At the HSE06 level, La2YScO8 [Cm] shows an average distance from Y to its 8 nearest neighbors of 2.390 Å and an average distance from Sc to its 8 nearest neighbors of 2.340 Å.
According to r²SCAN, YBiO4 [P2/c] has an average distance from Y to its 8 nearest neighbors of 2.371 Å.